Calculated properties

Mo2SSe2Te (space group P3m1, trigonal)
functional: LDA
calculated energy band gap: 0.51 eV

carbon bisulfide (space group Pa-3, cubic)
functional: rVV10
directionally averaged hole effective mass (harmonic mean): 1.515 m_0
Hill-averaged shear modulus G_H: 3.34 GPa
E_VRH: 8.91 GPa
second-order elastic constant C11: 11.92 GPa
second-order elastic constant C12: 7.34 GPa